First-principles data

wurtzite GaN with Mg on 4.17% of the cation sites and Nb on 2.08% of the cation sites, stress-free, one quasi-random Ga45Mg2NbN48 cell by r²SCAN (remark: not checked against measurements) => longitudinal acoustic velocity along c (open circuit) 7.98 km/s
baddeleyite-type hafnium oxide, hafnium vacancy (V_Hf), charge -1, spin 1/2, about C1 symmetry, nucleus: O with 1 O at 1.32 Å and 1 Hf at 2.73 Å, part of the defect and with the most spin by HSE06 (remark: the state is in doubt) => net p-electron spin within the atom's projector augmented-wave sphere 0.537 electrons
β-Si3N4(0001) with 6.0 NH2 and 6.0 NH per nm², Cl atom (bonded to Ge; Cl-Ge 2.37 Å; one of 2 alike) of intact adsorbed GeCl4, coverage 0.67 per nm² by r²SCAN+rVV10 (remark: a bond of the surface opens) => z − z(top heavy atom of the adsorbate-free surface) 1.7 angstrom
diamond cubic Si (Fd-3m), Au on Si's site next to C on Si's site, charge 0, spin 1/2, about Cs symmetry by DD-PBE0 on HSE06 geometries => net unpaired spin on all gold atoms combined 0.17 electrons, net unpaired spin on all carbon atoms combined 0.02 electrons, net unpaired spin on all silicon atoms combined 0.82 electrons
La-doped monoclinic Hf0.5Zr0.5O2 (P21/c) with La on 12.5% of cation sites and charge-compensating vacancies on 3.12% of O sites, stress-free, one quasi-random Hf14Zr14La4O62 cell by PBEsol (remark: not checked against measurements) => pseudocubic lattice parameter, shortest axis 5.193 angstrom, middle pseudocubic lattice parameter 5.243 angstrom, longest pseudocubic lattice constant 5.336 angstrom
a-InGaZnO4 at a low density of 5.53 g/cm³, In atom (neighbours O at 2.10, 2.12, 2.16, 2.20 and 2.25 Å; nearest metal Ga at 2.95 Å; 2.52 Å from the defect) at an O vacancy (charge +1; the missing O was bonded to 2 In and 1 Ga; nearest metals Ga at 1.9 Å, In at 1.9 Å, In at 2.5 Å, Zn at 3.2 Å and In at 3.5 Å) by HSE06 on r²SCAN geometries (remark: not checked against measurements; a learned potential made the glass; this method's Ga and In couplings were 30 to 70% too small in two measured radicals; the isotropic part lacks core polarization; this form is never the stable one in HSE06) => ¹¹⁵In hyperfine tensor average (A_xx + A_yy + A_zz)/3 41.1 MHz, ¹¹⁵In A-tensor principal value (smallest by absolute value) 38.8 MHz, principal value of A(¹¹⁵In) with the second-largest magnitude 39.2 MHz, largest-magnitude principal value of the ¹¹⁵In hyperfine tensor 45.4 MHz
dried amorphous SiO2 substrate with exposed, strained silicon sites and 1.4 × 10¹⁴ free OH groups per cm², S atom (bonded to 2 H, and to Si of the surface) of intact adsorbed H2S, coverage 0.69 per nm² by PBEsol ΔSCF on r²SCAN+rVV10 geometries (remark: not checked against measurements; one small patch, and a learned potential made the glass; the surface is metastable, as it has a lower form) => XPS chemical shift of S 2p3/2 vs. S bonded to 2 H in H2S(g) 1.41 eV
fourth transition state in the aqueous cleavage of the Si-N bond of Si(NH2)2-NH in the ring Si(NH2)2NH(SiH2NH)2 (a cluster model of silicon nitride) by HF2⁻, 3 further explicit waters, etchant at 1 mol/L, associative path; at this point: Si-N breaks by ωB97M-V/SMD//B3LYP-D4 => Wiberg bond order (WBO) of the silicon–nitrogen bond to the leaving group 0.20, IAO partial charge of the central Si 1.81 e, leaving-nitrogen IAO charge -1.00 e
the gas-phase reaction P(NEt2)3 + NH3 → P(NH2)(NEt2)2 + HNEt2 by PBE0-D3(BJ) (remark: not checked against measurements; the barrier from the reactants' complex may be much higher) => H_TS − ΣH(separated reactants) at 298 K, one step 205.7 kJ/mol, activation entropy ΔS‡ at 298 K and 1 bar, elementary step, referenced to the isolated reactants -171 J/(mol K)
indium phosphide, indium vacancy (V_In), charge -2, spin 1/2, about C3v symmetry, nucleus: In with 4 P at 2.53 to 2.60 Å, 6.37 Å from the atom with the most spin, mean of 3 alike by r²SCAN on HSE06 geometries => net spin within the atom's Voronoi cell 0.006 electrons
the reaction Al(CH3)3* → Al(CH3)2* + CH3* on Al/Ni-terminated NiAl(110) precovered with 12.8 Al per nm², 0.94 nm² cell by rev-vdW-DF2 (remark: this method missed its lab check on clean surfaces' barriers; an adsorbed state may be short-lived; the surface itself rearranges; no saddle, as the path falls straight to the products; a reactant or product has no intact minimum) => height of the proposed path's energy maximum above the individually adsorbed products 0.10 eV
Ru (0001), bare, reaction Ru(EtCp)2 → C14H17Ru* + H* (by C-H scission; Ru(EtCp)2 = bis(ethylcyclopentadienyl)ruthenium) at a full inhibitor layer of 1-hexyne (bound by BuCCH → C6H9* + ½ H2; 6.3 per nm²), less one molecule per cell,, 1.57 nm² cell, gas at 10 Pa by transition-state theory on optB88-vdW//r²SCAN+rVV10 (remark: not checked against measurements; assumes that the H is carried off; with estimated vibrations) => lg(r_net / s⁻¹) per site, competing pathways excluded, T = 150 °C -23.0, lg(r_net / s⁻¹) per site, competing pathways excluded, T = 250 °C -18.9, lg(r_net / s⁻¹) per site, competing pathways excluded, T = 350 °C -16.1
the reaction CHCHCHC* → CCHCHC* + H* on W(110) by rev-vdW-DF2 (remark: this method missed its lab check) => E_a from the adsorbed reactant 0.63 eV
gaseous ZrCpH⁺, doublet, cation of: (cyclopentadienyl)hydridozirconium by ωB97X-D3(BJ) => center-to-ligand d_min(Zr–C) 2.376 angstrom, max. central atom-ligand distance d(Zr-C) 2.438 angstrom, distance from central Zr to ligand H 1.817 angstrom, ∠(Cp_cent–Zr–H) 101 degrees
gas-phase dissociative ionization e⁻ + Ni(MeCp)2 → Ni(MeCp) + MeCp⁺ + 2 e⁻ by r²SCAN-D4//ωB97X-D3(BJ) (remark: not checked against measurements; a ground state's spin is unsure) => 0 K thermochemical threshold energy 11.64 eV
MoNCl* decomposition to MoN* + Cl* over Mo/N-terminated β-Mo2N(001) by rev-vdW-DF2 (remark: this method puts whole depositions too far uphill) => ΔE of reaction with adsorbates at infinite separation 0.62 eV